Calculations on CsCl-type RuSi (-3.6% [111] uniaxial strain, lateral dimensions fixed) with HSE06 hybrid DFT yield a lowest optical phonon at the zone centre (negative if imaginary) of 228.8 cm⁻¹.
With DFT (PBEsol), we obtain for Cs₂Ac₂SeS₃ (space group Pm, monoclinic) (uniaxially strained by +1.6% along [100]) a lowest optical phonon at the zone centre (negative if imaginary) of 40.30 cm⁻¹, a mean electronic relative permittivity of 4.745 and a long-wavelength refractive index (mean over directions) of 2.178.
With r2SCAN meta-GGA, we obtain for anti-ReO3 Cu₃N a lowest optical phonon at the zone centre (negative if imaginary) of 92.54 cm⁻¹.
Calculations on B-Ta₂O₅ with r2SCAN meta-GGA yield a lowest optical phonon at the zone centre (negative if imaginary) of 85.35 cm⁻¹, a mean electronic relative permittivity of 5.133 and a long-wavelength refractive index (mean over directions) of 2.266. In the lab, Ta2O5 (phase not stated) shows an electronic permittivity of 4.84 (from refractive index squared) and a refractive index of 2.27 (at 488 nm).